1. δ-tungsten mononitride (space group No. 187), Zr_W, 1 out of 18: r2SCAN+SOC density of states within about 0.4 eV of the Fermi energy 0.494 states/eV per atom
2. Cd8TeSe4S3 (space group P3m1): Stillinger-Weber (force field) arithmetic mean of the Voigt and Reuss shear moduli 32.59 GPa, aggregate Young's modulus Y (VRH) 81.57 GPa, C11 99.93 GPa, C12 34.38 GPa, C13 29.91 GPa, C33 104.2 GPa
3. 2H-vanadium disulfide (space group No. 194), Ta_V, 1 out of 8: vdW-DF-C09 (remark: doubtful: it includes the strain energy of another functional's geometry) ΔE_sub -0.4 eV
4. ordered In₀.₅Al₀.₅Cl₃ (space group No. 5), freestanding sheet, 4-layer-thick film: HISS E_vac − E_VBM 9.5 eV
5. HfAl₆MgN₈ (space group No. 12), In_Al (site 1 of 3), 1 out of 12: HSE06 hybrid DFT calculated largest Eg near the Fermi energy 2.567 eV, calculated energy separation between the highest filled and lowest empty states 2.567 eV
6. GaIn₄P₄As (space group No. 119), (100) slab, 8.2 Å thin film: vdW-DF2 electron affinity χ 4.4 eV
7. Al₄GaIn₃As₈ (space group No. 8), neutral V_In (site 3 of 3), 32-atom supercell: HSE06 hybrid DFT (remark: doubtful: the moment doesn't fit the electron count, so bands are partly filled on this k-mesh) calculated largest Eg near the Fermi energy 0.661 eV, calculated energy separation between the highest filled and lowest empty states 0.000 eV, total magnetization of the cell 1.5 Bohr magnetons, maximum spin magnetic moment on a single atom 0.375 Bohr magnetons
8. SrMg2Y (space group P4/mmm), (110) surface, 13.9 Å film: r2SCAN meta-GGA work function φ 3.3 eV